Calculated properties

HSE06 predicts that Ca-site Hf (Hf_{Ca}) in monoclinic Ca2YAu2AgIn3 (Cm) (substituted fraction x = 1/6) has a density of states within about 0.4 eV of the Fermi level of 0.365 states/eV per atom.
PBEsol predicts that Al4Hf2ZrC6 (R-3m) has a density of states within about 0.4 eV of the Fermi level of 0.138 states/eV per atom.